Task: estimate the r2SCAN result for La4PdIn3 (P4/mmm).
Answer: volume 29.2 Å^3/atom

Q: What does r2SCAN give for CaGeF6 (Fm-3m)?
A: The volume is 16.5 Å^3/atom.

Task: estimate the r2SCAN result for Mg2Pt9Zn (P4/mmm).
Answer: volume 15.0 Å^3/atom

Q: What does r2SCAN give for LaPt4Zn2Al (R-3m)?
A: The volume is 17.5 Å^3/atom.